Formula  Space group  System  Method  Result
Ag1 Hf2 Na3 O6  C2/m  -  r2SCAN meta-GGA  volume 13 Å³ per atom
Cl1 F6 P1 Sr1  P4/nmm  gap: G0W0, wavelength: 157, thickness: 500  r2SCAN meta-GGA  theoretical Kane energy of the transition across the least direct gap 1.92 eV